Computed values

We ran HSE06 on a neutral Mn-on-Te antisite defect in MnTe2S6 [C2/m, no. 12] (27-site supercell, all Δμ = 0 relative to the elemental phases) (remark: doubtful: it includes the strain energy of another functional's geometry) and found that its formation enthalpy is -1.9 eV. When Lu on the Ti site in anatase titanium dioxide (1 out of 10) is calculated with MS1, the total magnetization of the cell is 1 μB and the highest spin magnetic moment among all atomic sites is 0.133 μB.